First-principles data

HSE06 gives YPdAuAg (F222) a calculated bandgap of 0.00 eV.
mBJ predicts that ScO2 (C2/m) (+1.5% uniaxial strain along [100]) has a calculated bandgap of 4.80 eV.
r2SCAN predicts that InTaO4 (Cmmm) (ε_[100] = +2%, uniaxial) has a calculated bandgap of 2.87 eV.
HSE06 gives PbGe (Pmm2) a calculated bandgap of 0.00 eV.
vdW-DF-cx gives Cs2AsCl5 (I4mm) (in the unit cell of Fr2AsCl5) a calculated bandgap of 3.02 eV.
r2SCAN predicts that KNaZn2Bi2 (P4mm) has a calculated bandgap of 0.00 eV.
HSE06 gives In3Al3Sb2As4 (P3m1) (-2% equibiaxial strain in (11-20)) a calculated bandgap of 0.91 eV.
LDA gives Sc2Br4ICl (Cm) a calculated bandgap of 2.29 eV.
HSE06 predicts that Sr2ZnO2I2 (C2/m) has a calculated bandgap of 4.36 eV.
HISS+SOC gives TaWIr6 (P-6m2) a calculated bandgap of 0.00 eV.
LDA predicts that Ge2Si3C3 (P3m1) has a calculated bandgap of 0.00 eV.
HSE06 predicts that CuGa3P2Se2 (P-4m2) has a calculated bandgap of 1.59 eV.